First-principles data

With HSE06, we obtain for As substituting for S (5-fold site) in CsPS3 in Immm (1 in 18) a calculated largest gap near EF of 1.351 eV, a calculated HOMO-LUMO energy gap ΔEHL of 1.351 eV, a total spin magnetic moment of the cell of 1 Bohr magnetons and a maximum site-projected spin moment of 0.338 Bohr magnetons.
Calculations on rhombohedral ScInO3 in R-3 with SCAN yield a calculated largest gap near EF of 3.518 eV and a calculated HOMO-LUMO energy gap ΔEHL of 3.518 eV.